Computed values

Task: estimate the LDA+SOC result for wurtzite Si₀.₅Ge₀.₅ (remark: doubtful: the gap is so narrow that the bands may be inverted).
Answer: hole mass (harmonic mean over directions) 0.160 m_e

Q: What does PBEsol give for Zn₂SeO (space group P-4m2)?
A: The bulk modulus is 93 GPa.